Computed values

When AsF4 (P1, triclinic) (at a pressure of 1.5 GPa) is calculated with r2SCAN+D3(BJ), the average volume per atom is 12.9 Å3/atom.